{"formula": "[Zn(OH)2(H2O)3] in water", "case": "distorted trigonal bipyramidal, singlet", "xc": "B3LYP-D4/C-PCM with no outer waters", "zinc–hydroxide bond length [Å]": 1.919, "shortest Zn–OH2 bond length [Å]": 2.169, "longest Zn–O(aqua) distance [Å]": 2.301}